Calculated properties

Na2PdRh2Se6 (space group C2/m) by r2SCAN shifted to the HSE06 gap => refractive index in the long-wavelength limit 3.59, electronic dielectric constant 12.9, refractive index at a wavelength of 589 nm 3.37, zero-frequency electronic birefringence Δn(0) 0.910, Δn at 589 nm 1.648, direct optical absorption onset E<sub>onset</sub> at 1 μm⁻¹ 1.33 eV
SrCa<sub>8</sub>Bi<sub>6</sub> (space group No. 148) by r2SCAN+rVV10 => Bi quadrupolar coupling constant C<sub>Q</sub> (absolute value) 72.7 MHz, highest-frequency Bi NQR line 11.4 MHz
La<sub>5</sub>AgAl<sub>4</sub> (space group No. 123) by r2SCAN => EFG tensor eigenvalue V<sub>zz</sub> for Ag -3.01 ×10²¹ V/m², asymmetry parameter of the electric field gradient at Ag 0.00
CrSiSe<sub>3</sub> (space group No. 148) by r2SCAN+rVV10 => compression modulus 37 GPa